Calculated properties

Within r2SCAN+rVV10, CoPdTe4 (space group P2/m) is found to have an exfoliation energy normalised by in-plane area of 37.0 meV Å⁻², an E_exf per atom of 164 meV atom⁻¹, a monolayer density of states at the Fermi level of 0.28 per eV per atom, a monolayer work function of 5.07 eV and a monolayer thickness excluding van der Waals radii of 2.99 Å. A (2-1-14) slab of InAlVF6 (space group P312) (terminated by F over InAlVF4) was studied in r2SCAN+U, where its mean in-plane tensile surface stress equals 0.1 N/m.